DFT results

substitutional Cu on the Al site of the Σ9(221)[11̄0] symmetric tilt grain boundary in CsCl-type NiAl, 1.35 at/nm² of solute by DFT-PBEsol (remark: not checked against measurements; a lower structure may exist) -> most-stable-site segregation energy, bulk NiAl same-site reference, negative when bound -0.10 eV